Na3CrP2 in Ibam / r2SCAN+rVV10 / net magnetic moment 0.5 μB per atom
Ti3Sb in Cmcm / GGA-PBE / density 6.19 g/cm³ / cohesive energy 5.01 eV/atom / states at Fermi level 1.06 per eV per atom